| compound | space group | theory | volume [Å3/atom] |
|---|---|---|---|
| Co2Pt4CuAl | Cm | PET-OMat-S (machine-learned potential) | 13.9 |